r2SCAN+rVV10 gives Ba4RhTeI2 [P2/m, no. 10] a N(E_F) including spin-orbit coupling of 0.48 per eV per atom.
r²SCAN predicts that Pd8SnSb2 [C2/m, no. 12] has a N(E_F) including spin-orbit coupling of 0.37 per eV per atom.
r²SCAN predicts that LaScIr2Al [I-4m2, no. 119] has a N(E_F) including spin-orbit coupling of 0.61 per eV per atom and a cohesive energy per atom with spin-orbit coupling (SOC) of 5.77 eV atom⁻¹.
r²SCAN gives Ti5PtSb3 [P63/mcm] a N(E_F) including spin-orbit coupling of 0.60 per eV per atom.
r²SCAN predicts that NbCoIrAl [F-43m, no. 216] has a N(E_F) including spin-orbit coupling of 0.06 per eV per atom and a cohesive energy per atom with spin-orbit coupling (SOC) of 5.91 eV atom⁻¹.
r²SCAN gives Mg3Pt3In [R-3m, no. 166] a N(E_F) including spin-orbit coupling of 0.42 per eV per atom.
r²SCAN predicts that Y3Ir2Ge2 [Pbcm, no. 57] has a N(E_F) including spin-orbit coupling of 0.52 per eV per atom.
r²SCAN gives ZrPt2Zn [Pmmn, no. 59] a N(E_F) including spin-orbit coupling of 0.33 per eV per atom and a cohesive energy per atom with spin-orbit coupling (SOC) of 5.29 eV atom⁻¹.